Calculated properties

tungsten(IV) selenide (space group P6$_3$/mmc), (0001) cleavage, 2H phase, cleaved between atomic planes 3.25 Å apart, both surfaces Se-terminated by r2SCAN+rVV10 → cleavage stress σ at an opening of 0.15 Å (unrelaxed) 0.86 GPa, cleavage stress σ at an opening of 0.3 Å (unrelaxed) 1.36 GPa, cleavage stress σ at an opening of 0.45 Å (unrelaxed) 1.62 GPa, cleavage stress σ at an opening of 0.6 Å (unrelaxed) 1.71 GPa, cleavage stress σ at an opening of 0.7 Å (unrelaxed) 1.72 GPa, cleavage stress σ at an opening of 0.8 Å (unrelaxed) 1.71 GPa
calcium difluoride (space group Fm$\bar{3}$m), (110) cleavage, cubic fluorite lattice, fracture between atomic layers initially separated by 1.92 Å, both terminating layers containing calcium and fluorine by DFT-r2SCAN → cleavage stress σ at an opening of 1.05 Å (unrelaxed) 8.69 GPa, cleavage stress σ at an opening of 1.4 Å (unrelaxed) 5.86 GPa, cleavage stress σ at an opening of 1.9 Å (unrelaxed) 3.24 GPa, cleavage stress σ at an opening of 2.6 Å (unrelaxed) 1.19 GPa, cleavage stress σ at an opening of 3.6 Å (unrelaxed) 0.12 GPa
copper (space group Fm$\bar{3}$m), (211) cleavage, bulk interplanar distance at the cut d = 0.73 Å by DFT-r2SCAN → cleavage stress σ at an opening of 1.05 Å (unrelaxed) 17.7 GPa, cleavage stress σ at an opening of 1.4 Å (unrelaxed) 13.4 GPa, cleavage stress σ at an opening of 1.9 Å (unrelaxed) 8.18 GPa, cleavage stress σ at an opening of 2.6 Å (unrelaxed) 3.83 GPa, cleavage stress σ at an opening of 3.6 Å (unrelaxed) 0.97 GPa
MoSi2 (space group I4/mmm), cleavage on the (112) plane, C11b structure, cut between atomic planes 0.67 Å apart, with Si outermost on both sides by DFT-r2SCAN → cleavage stress σ at an opening of 1.05 Å (unrelaxed) 34.1 GPa, cleavage stress σ at an opening of 1.4 Å (unrelaxed) 19.5 GPa, cleavage stress σ at an opening of 1.9 Å (unrelaxed) 7.33 GPa, cleavage stress σ at an opening of 2.6 Å (unrelaxed) 2.52 GPa, cleavage stress σ at an opening of 3.6 Å (unrelaxed) 0.76 GPa
germanium (space group Fd$\bar{3}$m), cleavage along a (111) plane decorated with H interstitials, Γ_H = 7.16 nm⁻² (1 per primitive 2D cell), cell charge q = 0, cleaved between atomic planes spaced by 2.46 Å by DFT-r2SCAN (remark: the electronic state may change as the cut opens; the guests' form in the crystal is probably only metastable) → cleavage stress σ at an opening of 2.2 Å (unrelaxed) 0.36 GPa
Al (space group Fm-3m), cleavage through a sheet of In on Al sites in the (111) plane, 3.63 In per nm² or 1 per 4 primitive cells of the plane, neutral cell, cut between atomic planes 2.30 Å apart by DFT-r2SCAN → cleavage stress σ at an opening of 0.25 Å (unrelaxed) 8.66 GPa, cleavage stress σ at an opening of 0.45 Å (unrelaxed) 10.5 GPa, cleavage stress σ at an opening of 0.65 Å (unrelaxed) 9.88 GPa, cleavage stress σ at an opening of 0.9 Å (unrelaxed) 8.09 GPa, cleavage stress σ at an opening of 1.4 Å (unrelaxed) 4.84 GPa, cleavage stress σ at an opening of 2.2 Å (unrelaxed) 2.18 GPa
carborundum (space group P6$_3$mc), (0001) cleavage, 4H structure, cleavage across a 1.89 Å interplanar gap, exposing silicon on one face and carbon on the other by DFT-r2SCAN → cleavage stress σ at an opening of 1.05 Å (unrelaxed) 45.4 GPa, cleavage stress σ at an opening of 1.4 Å (unrelaxed) 24.5 GPa, cleavage stress σ at an opening of 1.9 Å (unrelaxed) 8.84 GPa, cleavage stress σ at an opening of 2.6 Å (unrelaxed) 2.66 GPa, cleavage stress σ at an opening of 3.6 Å (unrelaxed) 0.55 GPa
aluminium nitride (space group P6$_3$mc), cleavage fracture on a (10$\bar{1}$0) plane decorated with P_N substitutional defects, wurtzite, 1.62 P atoms/nm² (1 per 4 primitive surface cells), charge-neutral supercell, cleaved across an interlayer spacing of 1.79 Å, both faces terminated by Al and N by DFT-r2SCAN → cleavage stress σ at an opening of 0.25 Å (unrelaxed) 36.0 GPa, cleavage stress σ at an opening of 0.45 Å (unrelaxed) 42.0 GPa, cleavage stress σ at an opening of 0.65 Å (unrelaxed) 39.8 GPa, cleavage stress σ at an opening of 0.9 Å (unrelaxed) 32.6 GPa, cleavage stress σ at an opening of 1.4 Å (unrelaxed) 17.7 GPa, cleavage stress σ at an opening of 2.2 Å (unrelaxed) 5.46 GPa
Co (space group P63/mmc), cleavage through a sheet of interstitial H in the (0001) plane, 6.37 H per nm² or 1 per 3 primitive cells of the plane, neutral cell, cut between atomic planes 1.98 Å apart by DFT-PBEsol → cleavage stress σ at an opening of 0.25 Å (unrelaxed) 27.3 GPa, cleavage stress σ at an opening of 0.45 Å (unrelaxed) 33.5 GPa, cleavage stress σ at an opening of 0.52 Å (unrelaxed) 33.8 GPa, cleavage stress σ at an opening of 0.65 Å (unrelaxed) 32.8 GPa, cleavage stress σ at an opening of 0.9 Å (unrelaxed) 27.4 GPa, cleavage stress σ at an opening of 1.4 Å (unrelaxed) 15.3 GPa
zirconium monocarbide (space group Fm$\bar{3}$m), (110) cleavage, cleavage across an interplanar gap of 1.67 Å, exposing Zr and C atoms on each side by DFT-r2SCAN → cleavage stress σ at an opening of 0.15 Å (unrelaxed) 22.5 GPa, cleavage stress σ at an opening of 0.3 Å (unrelaxed) 36.0 GPa, cleavage stress σ at an opening of 0.45 Å (unrelaxed) 43.0 GPa, cleavage stress σ at an opening of 0.6 Å (unrelaxed) 45.3 GPa, cleavage stress σ at an opening of 0.8 Å (unrelaxed) 43.7 GPa, cleavage stress σ at an opening of 1.05 Å (unrelaxed) 38.1 GPa
TiSi2 (space group Fddd), cleavage on the (010) plane, C54 structure, axes b < a < c, cut between atomic planes 1.20 Å apart, with Ti and Si outermost on both sides by DFT-r2SCAN → cleavage stress σ at an opening of 1.4 Å (unrelaxed) 15.2 GPa, cleavage stress σ at an opening of 1.9 Å (unrelaxed) 7.32 GPa, cleavage stress σ at an opening of 2.6 Å (unrelaxed) 2.97 GPa, cleavage stress σ at an opening of 3.6 Å (unrelaxed) 0.86 GPa
table salt (space group Fm$\bar{3}$m), (211) cleavage, cleavage across an interplanar gap of 1.14 Å, exposing Na and Cl atoms on each side by DFT-r2SCAN → cleavage stress σ at an opening of 1.05 Å (unrelaxed) 6.07 GPa, cleavage stress σ at an opening of 1.4 Å (unrelaxed) 5.46 GPa, cleavage stress σ at an opening of 1.9 Å (unrelaxed) 4.11 GPa, cleavage stress σ at an opening of 2.6 Å (unrelaxed) 2.52 GPa, cleavage stress σ at an opening of 3.6 Å (unrelaxed) 1.17 GPa